Crystal; Space group; Functional; Reflectance (450 nm) [%]; Reflectance (550 nm) [%]; Reflectance (633 nm) [%]; Reflectance (650 nm) [%]
MnFeAl2; P4/mmm; DFT-r2SCAN; 46; 51; 50; 51
YFe₈Al₄; I4/mmm, no. 139; DFT-r2SCAN; 52; 59; 64; 65
Y₄InTe₃; Cmmm, no. 65; r2SCAN+rVV10; 30; 35; 37; 37
WMo3; Cmmm; DFT-r2SCAN; 60; 58; 59; 59
Y₆C₂PS₃; C2/m, no. 12; DFT-r2SCAN; 28; 30; 29; 29
Ni₂AuAl₃; P4/mmm, no. 123; DFT-r2SCAN; 61; 54; 57; 57
Pd2AuZn5; I4/mmm; DFT-r2SCAN; 51; 70; 85; 86
La₄PTe₂Se; P2/m, no. 10; r2SCAN+rVV10; 23; 19; 11; 11
TiRu₃P₂; Pmc2₁, no. 26; DFT-r2SCAN; 55; 58; 59; 59
Mg₂TiIr₅Si₂; P4/mbm, no. 127; DFT-r2SCAN; 50; 52; 51; 52
Pt; I4/mmm, no. 139; DFT-r2SCAN; 75; 79; 83; 84
MgCrNi₆; P4/mmm, no. 123; DFT-r2SCAN; 66; 71; 73; 73
Y₆Rh₅Zn; Immm, no. 71; DFT-r2SCAN; 38; 39; 56; 59
Mg₆RhCu₂; P3̄m1, no. 164; DFT-r2SCAN; 71; 72; 72; 71
Nb₂Pd₈Ga; Immm, no. 71; DFT-r2SCAN; 62; 58; 60; 60
GaAlBi₂; R3m, no. 160; r2SCAN+rVV10; 39; 40; 43; 44
Mo₃Cr; Cmmm, no. 65; DFT-r2SCAN; 58; 58; 61; 61
ZrTi₂Te; Cmcm, no. 63; DFT-r2SCAN; 49; 50; 52; 52
Y₂MgC; P6₃/mmc, no. 194; DFT-r2SCAN; 35; 45; 50; 50
La₂RhPt₃Sb₄; P4̄m2, no. 115; DFT-r2SCAN; 44; 51; 50; 51
Ca₂AgAu₃Ga₄; P4̄m2, no. 115; DFT-r2SCAN; 65; 74; 69; 68
TaV₄Ru₅; P4/mmm, no. 123; DFT-r2SCAN; 64; 60; 60; 61
Sn₅Sb₄As; I4/mmm, no. 139; r2SCAN+rVV10; 84; 82; 82; 82
Sc₃Ni₇B₂; P6₃/mmc, no. 194; DFT-r2SCAN; 52; 58; 61; 62